First-principles data

At the DFT-PBEsol level, Ca2CoAg in P4/mmm (+2% biaxial strain in the (001) plane) shows a density of states within about 0.2 eV of the Fermi level of 1.009 states/eV per atom, a mean Fermi velocity of 2.593 10⁵ m/s, a spin polarisation near the Fermi level of -63.26 %, a largest spin moment on one atom of 1.017 μB, an energy relative to the unstrained cell of 1.905 meV/atom and a mean in-plane stress, positive in tension of 0.921 GPa. According to WC, Bi2MnAlO6 in R3 has a magnetic moment of 0.40 μB per atom. According to DFT-PBEsol, Mn₂FePtNi₄ in Pmm2, No. 25 (-3% equibiaxial strain in (010)) has a calculated band gap of 0.00 eV. According to DFT-PBE, potassium yttrium tetrafluoride in R3̄m, No. 166 has a shear modulus (Hill average) of 26.42 GPa, a Young's modulus (Hill average) of 67.20 GPa, an elastic constant C11 of 97.43 GPa, an elastic constant C12 of 44.70 GPa and an elastic constant C13 of 25.27 GPa. At the DFT-PBEsol level, GeSb₂Se₂Te₂ in Imm2, No. 44 shows a volume of 28.7 Å³ per atom. According to DFT-PBE, Ba₂BiSbO₆ in P4/mmm, No. 123 has a density of states within about 0.2 eV of the Fermi level of 0.160 states/eV per atom. According to rev-vdW-DF2, K₂CuAsCl₆ in Fm3̄m, No. 225 has a volume of 24.8 Å³ per atom. At the DFT-r2SCAN level, titanium(IV) carbide in P6₃/mmc, No. 194 (at a pressure of 10 GPa) shows a lattice constant a of 3.106 Å, a lattice constant c of 4.674 Å, a density of 5.094 g/cm³, a mean distance to the nearest neighbour of 2.140 Å and a mean distance from the Ti site to its 6 nearest neighbours of 2.140 Å. In experiments on TiC (Fm-3m) at ambient pressure, the density is 4.9 g/cm³ (fibre).